formula & space group & system & theory & remark & result \\
\hline
HfMoN$_{2}$ & P$\bar{6}$m2, no. 187 & (11$\bar{2}$0) surface plane, 7.4 Å film & BLYP & - & computed band gap 0.00 eV \\
MnNiTe$_{2}$ & P$\bar{3}$m1, no. 164 & (10$\bar{1}$0) surface plane, 14.1 Å film & WC & - & workfunction 4.69 eV \\
In$_{2}$Al$_{4}$NP$_{5}$ & P1, no. 1 & neutral P on the Al site (PAl) (site 3 of 4), 24-atom cell, from the pure elements & WC & doubtful: it includes the strain energy of another functional's geometry & formation energy 2.27 eV \\
indium antimonide & - & (110) slab, about 11 Å thick & PBE0@PBE & - & computed band gap 1.74 eV \\
body-centered cubic niobium & - & (111) surface plane, 6.6 Å film & rev-vdW-DF2 & - & DOS within ~0.2 eV of E$_{F}$ 0.942 states/eV per atom \\
calcium orthogermanate & P2$_{1}$/c, no. 14 & N incorporated on the O sublattice (NO) (site 2 of 4), 1 in 16 & HSE06 & doubtful & computed largest E$_{g}$ near the Fermi energy 2.593 eV \\
rhombohedral BiAlO3 & R3c & Sn substituting for Bi, 1 in 8 & PBEsol & - & substitutional energy 0.67 eV \\
Zr$_{4}$CN & Cmmm, no. 65 & - & PW91 & - & DOS within ~0.2 eV of E$_{F}$ 0.635 states/eV per atom \\